Calculated properties

According to ωB97M-V with measured sublimation enthalpies, the reaction Ni(acac)2(g) + SiH(CH3)3(g) → Ni(s) + SiH3OC(CH3)(CHC(CH3)(O))(g) + 7/2 C2H4(g) + CO2(g) (acac: acetylacetonate) (remark: this method missed its lab check) has an enthalpy of reaction at 298 K of 3.01 eV.

At the ωB97M(2) with measured sublimation enthalpies level, the reaction 2 WOCl4(g) + 3 H2(g) → W(s) + WO2Cl2(g) + 6 HCl(g) (remark: the same calculation in ωB97M-V missed its lab check) shows an enthalpy of reaction at 298 K of 1.19 eV.